Simulation summary

pristine W(110), 1,2,4-triazole adsorbed, 1.13 nm² cell by transition-state theory on rev-vdW-DF2//r²SCAN+rVV10 (remark: this method missed its lab check on desorption) -> molecular desorption activation energy from the local Arrhenius slope at 250 °C 2.17 eV, log10(k<sub>des</sub>/s⁻¹) for molecular desorption at 150 °C -7.2, log10(k<sub>des</sub>/s⁻¹) for molecular desorption at 250 °C -2.2, log10(k<sub>des</sub>/s⁻¹) for molecular desorption at 350 °C 1.2, log10(k<sub>des</sub>/s⁻¹) for molecular desorption at 450 °C 3.5
diamond cubic Si [Fd-3m], Mg on Si's site, net spin 1 μB at charge -1 and 0 μB at charge -2 by DFT-HSE06 (remark: such energies were too low in their lab check) -> E<sub>em</sub> for electron capture at q = -1 (vertical, if radiative) 0.19 eV, vertical photoionization energy for electron emission from charge state -2 0.50 eV, vertical emission energy for recombination of a valence band hole with the defect in charge state -2 0.63 eV, vertical photoionization energy for hole emission from charge state -1 0.95 eV
an O vacancy with added F near the interface of amorphous Al2O3 on amorphous InGaZnO4, 2.4 Å into the amorphous InGaZnO4 from interface 1 by DFT-HSE06 (remark: one site in one model; a nearby site is lower; a lower state of another sort isn't counted; a lower structure may be missing; not checked against measurements) -> fluorine binding energy (positive when bound, relative to the free atom) for E<sub>F</sub> at the top of the valence band of amorphous InGaZnO<sub>4</sub> 3.00 eV, binding energy of F relative to a free F atom (positive if bound), Fermi level at midgap of amorphous InGaZnO<sub>4</sub> 4.31 eV, dissociation energy for release of a free F atom, E<sub>F</sub> = E<sub>CBM</sub> of a-InGaZnO<sub>4</sub> 5.62 eV
splitting of surface-bound CCCC into 2 surface-bound C2 fragments on aluminum-terminated RuAl(100) by optB88-vdW//rev-vdW-DF2 (remark: not checked against measurements) -> ΔE<sub>rxn</sub> (species adsorbed separately) -0.01 eV
gas-phase dissociative electron attachment e⁻ + SiCl(OMe) → SiCl + OCH3⁻ by B2GP-PLYP-D3(BJ)//ωB97X-D3(BJ) (remark: not checked against measurements) -> thermodynamic threshold energy at 0 K 3.30 eV
gas-phase dissociative ionization e⁻ + AsH(NHMe)2 → AsH(NHMe)⁺ + NHMe + 2 e⁻ by CCSD(T)//ωB97X-D3(BJ) (remark: not checked against measurements) -> thermodynamic threshold energy at 0 K 9.59 eV
(100) 180° domain wall in orthorhombic Pca21 ZrO<sub>2</sub>, with the tetragonal pattern kept and the polar layers in register, strained across the polar axis by 0% along a and -3% along b by r²SCAN+rVV10 (remark: not checked against measurements) -> DW energy 307.2 mJ/m², E<sub>b</sub> for whole-wall migration by one step, oxygen staying within its cation tetrahedron 66.9 mJ/m², critical field for rigid domain-wall motion at 0 K with oxygen remaining in its cation tetrahedron 5.7 MV/cm, ΔP across the domain wall with O confined to its cation tetrahedron 120.8 μC/cm², expansion across the domain wall 1 pm
dissociation of adsorbed SiHOC(CH<sub>3</sub>)(CHC(CH<sub>3</sub>)(O)) into adsorbed SiOC(CH<sub>3</sub>)(CHC(CH<sub>3</sub>)(O)) and an adsorbed H atom on the (10-15) surface of Ru by harmonic transition-state theory on rev-vdW-DF2 (remark: this method missed its lab check on barriers) -> 300 °C reverse rate constant per site at unit coverages, log10(k/s⁻¹) 5.7
Ge2Si≡Si• center near the interface of HfO<sub>2</sub>/SiO<sub>2</sub> with Si<sub>0.75</sub>Ge<sub>0.25</sub>(001) coherently strained to Si, 0.6 Å into the Si0.75Ge0.25 from interface 4, the lower (001) face of Si0.75Ge0.25 against SiO2, total charge 0, reaction: Si• + H2 → Si-H + H by DFT-HSE06 (remark: one path at one site in one model; the released atom ends up bonded, not free; an end point may not be fully relaxed; the path dips below its end; this method missed its lab check) -> final-state energy on the reaction path, measured from the unreacted neutral dangling bond and isolated H<sub>2</sub> 0.93 eV
a-GaZnO (Ga:Zn = 1:2), O atom (bonded to 2 Ga and 2 Zn; 2.96 Å from the defect) at an O vacancy holding one H (charge +1; as H on metal; the missing O was bonded to 2 Ga and 2 Zn; nearest metals Ga at 1.7 Å, Zn at 2.5 Å, Zn at 2.7 Å, Zn at 3.4 Å and Ga at 3.6 Å) by LAK on r²SCAN geometries (remark: such values missed their lab check; a learned potential made the glass; includes a lasting rearrangement of the glass) -> oxygen-17 quadrupolar coupling C_Q -2.86 MHz
V_OH defect (one H inside an O vacancy) in a-In-Ga-Zn-O with In:Ga:Zn = 4:2:3, charge +1, with H bonded to Zn at 1.70 Å, Zn at 1.71 Å, and 2.70 Å from the nearest O by DFT-r2SCAN (remark: a learned potential made the glass; this method's wavenumbers just missed their lab check) -> frequency of the highest harmonic H mode 1624 1/cm, Bader atomic charge of H -0.46 e
H/Ge(100)-(2×1) with H-Ge-Ge-H dimers, etch step (*Ge)2(*GeH)GeH + NH3(g) → (*Ge)(*GeH)GeH(NH2) + *GeH (NH3 breaking the Ge-Ge back bond), 1.28 nm² cell by transition-state theory on rev-vdW-DF2//r²SCAN+rVV10 (remark: r2SCAN+rVV10 missed its lab check on barriers) -> log10 of the rate of passage through the TS in s⁻¹ per free site from the gas-phase reactant at 1 Torr and 25 °C -19.8, log10 of the rate of passage through the TS in s⁻¹ per free site from the gas-phase reactant at 1 Torr and 250 °C -10.3, log10 of the rate of passage through the TS in s⁻¹ per free site from the gas-phase reactant at 1 Torr and 600 °C -5.0, log10(k/s⁻¹) for barrier crossing from the adsorbed state at 25 °C -14.5, log10(k/s⁻¹) for barrier crossing from the adsorbed state at 250 °C -3.7
Si-N cleavage reaction in the SiN_x wet etch by aqueous H<sub>3</sub>PO<sub>4</sub> (model cluster Si(NH<sub>2</sub>)<sub>2</sub>F-NHSiH<sub>3</sub>), 3 further explicit waters, etchant at 1 mol/L, associative path by ωB97M-V/SMD//B3LYP-D4 (remark: this method missed its lab check; probably overstates the barrier, as another protonated group would leave first; ωB97M-V's Si-N barriers are far below those from measured etch rates) -> Gibbs free energy of activation ΔG‡ at 25 °C for the greatest climb from the reactants or any previously reached minimum 26.8 kJ/mol, base-10 logarithm of the per-bond Eyring rate in s⁻¹ at 25 °C and an etchant concentration of 1 mol L⁻¹ 8.1
asymmetric 48.2° grain boundary (5 -7 1)/(-1 -1 1) (Σ15) in L12 Ni3Si by DFT-r2SCAN -> r<sub>max</sub> of the interstitial voids (to the nearest nucleus) 1.90 angstrom
an extra Cu atom in borosilicate glass with four B to 15 Si, charge 0, mean over cells by HSE06 on r²SCAN geometries (remark: not checked against measurements; the glass is a bond-switching model) -> migration barrier over 10 Å from the lowest-energy site 0.43 eV
C-doped InP (F-43m, 6.25% of P sites substituted, 1.2×10²¹ cm⁻³), periodic array of neutral dopants, at the undoped r2SCAN+rVV10 lattice, no spin-orbit coupling by LAK on r²SCAN geometries (remark: not checked against measurements) -> rms hole–defect scattering matrix element of the dopant multiplied by supercell volume Ω, for q = 0.76 Å⁻¹ at 0.25 eV from the valence band maximum 19 eV Å³
wet-etch step in which aqueous HF cleaves the Ge-Ge bond of the Ge(SiH<sub>3</sub>)<sub>2</sub>(OH)-GeH<sub>3</sub> cluster representing SiGe, 3 further explicit waters, etchant at 1 mol/L, direct path with no adduct by PBE0-D3(BJ)/SMD//B3LYP-D4 (remark: this method missed its lab check; the change with temperature is unreliable; ωB97M-V's barriers for Ge and SiGe are far above those from measured etch rates) -> base-10 logarithm of the per-bond Eyring rate in s⁻¹ at 80 °C and an etchant concentration of 1 mol L⁻¹ -9.2
amorphous multicomponent oxide with In, Ga and Zn cations in a mole ratio of 1:4:1, Ga atom (neighbours O at 1.85, 1.85, 1.89 and 1.89 Å; nearest metal Ga at 2.98 Å; 2.15 Å from the defect) at an O vacancy (charge +2; the missing O was bonded to 1 In and 2 Ga; nearest metals Ga at 1.7 Å, Ga at 2.1 Å, In at 2.8 Å, Zn at 3.0 Å and Ga at 3.4 Å) by DFT-r2SCAN (remark: not checked against measurements; a learned potential made the glass; without the cell's charged background, about 0.2 eV higher per unit of positive charge; with the core hole its sign may differ) -> initial-state ΔBE(Ga 1s) vs. the Ga mean in the defect-free film 0.69 eV, Ga 1s BE shift (initial state only, same atom, defective minus pristine) 0.54 eV
beta-Si<sub>3</sub>N<sub>4</sub> [P6<sub>3</sub>/m, #176], vacancy on N's site, 2c (on the threefold axis) N site, charge +1, no free-carrier scattering, 1e20 defects/cm³, 300 K, relaxation-time approximation by HSE06 (partly with r²SCAN force constants) + T-matrix and Boltzmann transport (remark: the same calculation in r2SCAN missed its lab check on dopants that give free carriers; the defect's scattering is probably a little low; this method makes the pure crystal's conductivity far too high; a lower structure may have been missed; this charge state may not be the stable one) -> phonon frequency at 50% cumulative lattice thermal conductivity 3.4 THz, phonon mean free path at 50% cumulative thermal conductivity 370 nm
B-Ta2O5 [C2/c], Sr on Ta's site, with the pure elements as reservoirs by r²SCAN with HSE06 band edges (remark: not converged with the cell's size; not checked against measurements) -> formation energy with the Fermi level at midgap 5.41 eV, most stable charge state with the Fermi level at midgap -3 e
a-InZnO (In:Zn = 1:1), Zn atom (bonded to 4 O; 3.41 Å from the defect) at an O vacancy (charge 0; the missing O was bonded to 1 In and 3 Zn; nearest metals In at 1.7 Å, Zn at 1.7 Å, Zn at 1.7 Å, Zn at 2.6 Å and Zn at 3.3 Å) by LAK on r²SCAN geometries (remark: such values missed their lab check; a learned potential made the glass) -> ⁶⁷Zn quadrupole coupling C_Q (eQV_zz/h) -9.4 MHz
gas-phase ion-pair formation e⁻ + InPhCl2 → InPhCl⁺ + Cl⁻ + e⁻ by ωB97M-V//ωB97X-D3(BJ) (remark: not checked against measurements) -> thermodynamic threshold energy at 0 K 7.18 eV
TS1 for Ge–Sn cleavage by HF in the GeSn cluster model Ge(OH)<sub>3</sub>-SnH<sub>3</sub> in aqueous solution, 3 further explicit waters, etchant at 1 mol/L, associative path; at this point: Ge-F forms by ωB97M-V/SMD//B3LYP-D4 -> Wiberg index of the scissile Ge–Sn bond to the leaving group 0.87, intrinsic atomic orbital (IAO) charge on the Ge center 1.25 e, IAO charge on the leaving Sn 0.60 e, Wiberg bond order (WBO) of the forming germanium–fluorine bond 0.13
atomic W adsorbed on Si-terminated tetragonal WSi2(112) by optB88-vdW//rev-vdW-DF2 (remark: the same calculation in rev-vdW-DF2 missed its lab check) -> E<sub>form</sub> relative to bulk W 1.44 eV